Formula  Space group  Case  Functional  Remark  Distance from W to Ge (the 4 nearest Ge) [Å]  Stretching force constant between W and Ge (the 4 nearest Ge) [eV/Å²]
zinc-blende GeSi  F-43m  W on Si's site, ordered model, neutral, 2 unpaired electrons  hybrid DFT (HSE06)  from a small supercell, whose images affect the defect strongly  2.48  10.3